DFT results

r2SCAN meta-GGA run on Al8P5Bi2As (Pm, no. 6) finished: formation enthalpy = -0.47 eV per atom
GGA-PBEsol run on HfZrTiN3 (P2/m, no. 10), neutral zirconium antisite on the titanium site (site 2 of 2), 24-atom supercell, elemental reference states finished: ΔE_f = -0.03 eV